Simulation summary

[DFT-HSE06] Ca2Mg3La (P4/mmm), (101) surface plane, slab thickness = 11.1 Å: calculated bandgap energy = 0.00 eV
[r2SCAN+D4] AgZn4 (C2/m), neutral zinc-on-silver antisite (Zn(Ag)), Zn-rich limit, 30-atom supercell (remark: doubtful: it includes the strain energy of another functional's geometry): defect formation energy = 0.35 eV
[v2-sregTM] LaZnAl (C2/m), (110) surface plane, slab thickness = 7.9 Å: electron work function = 3.22 eV
[DFT (LDA)] ordered Sc0.375In0.125Al0.5N (Pm) (remark: doubtful: it includes the strain energy of another functional's geometry): heat of formation = -1.61 eV atom⁻¹